{"formula": "a-Al2O3 with F coverage of 7.2 nm⁻²", "case": "surface Al atom (bonded to 4 O and F, and to F of the adsorbate; 1.8 Å below the adsorbate-free surface's top heavy atom) beside intact adsorbed NF3, coverage 0.90 per nm²", "xc": "HSE06 ΔSCF on r2SCAN+rVV10 geometries", "remark": "its lab check passed, but had no case like this; one small patch, and a learned potential made the glass; the surface is metastable, as it has a lower form; partly dissociated, with a bond stretched by over 18%; its calibration, in a metal, may not carry over; at best metastable, as a reacted form is lower", "Al 2p3/2 binding energy (referenced to the vacuum level of the adsorbate-free surface, calibrated to one measured line) [eV]": 82.08}